crystal	system	theory	largest dynamically screened local magnetic moment along a single axis in the paramagnetic phase (DMFT) [μ_B]	largest equal-time local moment along one axis in DMFT [μ_B]
tenorite (cupric oxide)	double counting: following, kelvin: 600	r2SCAN+DMFT at 600 K, paramagnetic	0.82	0.93